Calculated properties

formula  case  functional  remark  adatom-site segregation energy from layer 6, negative if favorable [eV]  segregation energy from layer 6 to an outermost-layer site under an adatom, negative if favored [eV]  segregation energy from layer 6 to a threefold site in the outermost layer, negative if favored [eV]  segregation energy, 6th atomic layer → 3rd atomic layer (negative = favourable) [eV]
adatom-reconstructed clean Ge(111)-2×2  neutral Sb atom on Ge's site, cell cross-section 1.66 nm² parallel to the surface  RPBE//r2SCAN+rVV10  r2SCAN+rVV10 missed its lab check  -0.99  -0.81  -0.97  -0.29